Calculated properties

BiLa2SbO8 in C2, #5
functional: DFT (r2SCAN)
median of the optical transition energies: 8.215 eV
energy of mixing ΔE_mix (reference states: LaBiO4 and LaSbO4, both in space group C2/c): 6.971 meV atom⁻¹

Bi4Ti in C2/c, #15
functional: DFT (PBEsol)
near-Fermi-level density of states (DOS, window half-width ≈ 0.4 eV): 0.686 states/eV per atom